DFT results

Al2 Fe3 Si3 (#2), selenium atom occupying a silicon lattice site (Se_Si) (11-fold site), 1/12 substitution / PBEsol / net spin moment of the cell: 2 μB / largest spin moment on one atom: 0.419 μB
Tl2TiFCl4 (P4/mmm), neutral Cl vacancy, 32-atom cell / r2SCAN / net spin moment of the cell: 5 μB / largest spin moment on one atom: 1.015 μB
Bi3TeSe3 (P21/m), Mo substituting for Bi (next to 4 Se and 2 Te), 1 in 12 / HSE06 / net spin moment of the cell: 3.777 μB / largest spin moment on one atom: 2.588 μB
O2 Zr1 (#12), neutral zirconium vacancy (V_Zr) (site 1 of 2), supercell size: 36 atoms / PBEsol / net spin moment of the cell: 4 μB / largest spin moment on one atom: 0.672 μB
monoclinic AlNbO4 (#12), tantalum atom occupying an aluminum lattice site (Ta_Al), 1/6 substitution / Hartree-Fock / net spin moment of the cell: 2 μB / largest spin moment on one atom: 0.557 μB
Ga3AlP3Sb (R3m), neutral P vacancy (next to 4 Ga), 32-atom cell / LDA (remark: doubtful: the moment doesn't fit the electron count, so bands are partly filled on this k-mesh) / net spin moment of the cell: 0.538 μB / largest spin moment on one atom: 0.138 μB
Ir1 Ni7 (#225), indium atom occupying an iridium lattice site (In_Ir), 1/4 substitution / SOGGA (remark: doubtful) / net spin moment of the cell: 18.74 μB
SiAs2, neutral As vacancy (site 3 of 4) in a sheet, 48-atom cell / r2SCAN / net spin moment of the cell: 1 μB / largest spin moment on one atom: 0.203 μB
Pt1 S6 Sn1 Zr1 (#156), antimony atom occupying a sulfur lattice site (Sb_S) (site 2 of 6), 1/24 substitution / HSE06+D3(BJ) (remark: doubtful) / net spin moment of the cell: 1 μB
In1 Si1 Te3, gallium atom occupying a silicon lattice site (Ga_Si) in a sheet, 1/6 substitution / r2SCAN+rVV10 / net spin moment of the cell: 1 μB / largest spin moment on one atom: 0.048 μB
Al2 As1 Ga1 P2 (#8), neutral phosphorus vacancy (V_P) (next to 2 Al and 2 Ga), supercell size: 36 atoms / TM (remark: doubtful) / net spin moment of the cell: 0.110 μB / largest spin moment on one atom: 0.015 μB
UNiGa5 (P4/mmm), neutral Ga-on-Ni antisite, 28-atom cell / PBEsol (remark: not the ground state; doubtful) / net spin moment of the cell: 6.391 μB